DFT results

[ωB97M-V/SMD//B3LYP-D4] the aqueous cleavage of the Mo-O bond of MoO2(OH)-OMoO2OH (a cluster model of MoO3) by HO2⁻ (keeping its O-O bond), 3 further explicit waters, etchant at 1 mol/L, a path on which the metal first binds the new group (remark: this method missed its lab check; the vibrations don't confirm a saddle; includes the metal's uptake of water; the metal may hold too few waters; forms with a further bridge, which can be much lower, were left out): electronic energy of TS1 (Mo–O bond formation) relative to the isolated reactants = -151.8 kJ mol⁻¹, TS3 electronic energy (Mo-O bond breaks, vs. free reactants) = -122.2 kJ mol⁻¹
[transition-state theory on ωB97M-V//r2SCAN+rVV10] non-crystalline HfO2 with 6.7 surface OH groups per square nanometer, reaction [C5H7O2]* + HfI4 → I* + [C5H7O2]HfI3* at a full inhibitor layer of acetylacetone (enol) (bound by Hacac + OH* → C5H7O2* + H2O; 3.3 per nm²), less one molecule per cell,, 1.19 nm² cell, gas at 10 Pa (remark: not checked against measurements; from a constrained structure, not a true saddle; one patch of a glass that a learned potential made; the constraint may raise the top; with estimated vibrations): log10[k(250 °C)/s⁻¹] for the adsorbed precursor state reacting = -10.1
[r2SCAN ΔSCF] amorphous In-Ga-Zn-O (In:Ga:Zn = 2:1:2), Ga atom (neighbours O at 1.84, 1.85, 1.88 and 1.90 Å; nearest metal Zn at 2.89 Å; 3.3 Å from the defect) at an O vacancy (charge +2; the missing O was bonded to 2 In, 1 Ga and 1 Zn; nearest metals Zn at 1.9 Å, Ga at 2.0 Å, In at 2.4 Å, In at 2.6 Å and Ga at 3.3 Å) (remark: not checked against measurements; a learned potential made the glass; without the cell's charged background, about 0.2 eV higher per unit of positive charge): Ga 2p binding energy relative to the average for gallium in the defect-free film = 0.36 eV
[r2SCAN+rVV10] zinc-blende indium antimonide (F-43m), O_i defect: minimum O–Sb interatomic distance in charge state 0 = 1.95 angstrom
[DD-RSH-CAM] baddeleyite (zirconia), Co_Zr defect (remark: less sure for a partly filled d or f shell; the carriers may be the host's own; a charge may not be stable; this method missed its lab check): triple donor level (3+/2+) above Ev = 0.78 eV, triple donor level (3+/2+) below Ec = 5.50 eV
[a mean-field microkinetic model on r2SCAN+rVV10//rev-vdW-DF2 (worse than guessing on published processes)] Ru-on-Ru(0001) thermal ALD (precursor: Ru(ethylbenzene)(1,3-butadiene), reactant: H2), doses: 10 Pa for 2 s then 100 Pa for 10 s, with 5 s purges, PhEt: ethylbenzene (remark: this model missed its lab check; the precursor already loosens a ligand as it lands; the model has no sink for the precursor's carbon, so any that stays limits growth; no growth of Ru, with solid C favoured; that may be false, as this functional puts deposition too far uphill): net Ru deposition per ALD cycle at 100 °C = 0.00 atoms/nm², net Ru deposition per ALD cycle at 200 °C = 0.00 atoms/nm²
[transition-state theory on rev-vdW-DF2//r2SCAN+rVV10] AlN(10-10) with every surface Al capped by one NH2 and every surface N by one H, reaction N-AlMe(OiPr)* + N → N-Al(OiPr)(CH2)* + NH (hydrogen abstraction by a radical; following N-H* + AlMe2(OiPr) → N-AlMe(OiPr)* + CH4; the grafted Al is bonded to one N and one NH2 of the surface), 0.93 nm² cell (remark: not checked against measurements; the products lie above the transition state): log10 of the barrier-crossing rate in s⁻¹ per vacant site from the gas phase at 100 °C and 1 Torr = 0.3, log10 of the barrier-crossing rate in s⁻¹ per vacant site from the gas phase at 200 °C and 1 Torr = 1.2, log10 of the barrier-crossing rate in s⁻¹ per vacant site from the gas phase at 300 °C and 1 Torr = 1.9, log10 of the barrier-crossing rate in s⁻¹ per vacant site from the gas phase at 400 °C and 1 Torr = 2.3, log10(k/s⁻¹) from the adsorbed state at 100 °C = 5.1, log10(k/s⁻¹) from the adsorbed state at 200 °C = 6.7
[r2SCAN-D4//ωB97X-D3(BJ)] gas-phase dissociative ionization e⁻ + AlEtCl → AlEt⁺ + Cl + 2 e⁻ (remark: not checked against measurements): minimum energy thermochemically required for the reaction at 0 K = 11.26 eV